With RPBE, we obtain for Li7SbO6 (space group R3, no. 146) (shear strain of +2.4% between the [1-100] and [11-20] directions) an elastic strain energy of 0.969 meV/atom and a shear stress of 1.086 GPa.
Calculations on BiSbS2I2 (space group Pmn21) (+0.5% uniaxial strain along [100]) with PBE+D3(BJ) yield an elastic strain energy of 0.110 meV/atom and a σ (uniaxial, tension positive) of 0.238 GPa.